Calculated properties

With r²SCAN disordered spins, we obtain for intermetallic MgMn7 (Im-3m, #229) (transition: Curie) a mean-field Curie temperature from disordered spins of 982 K.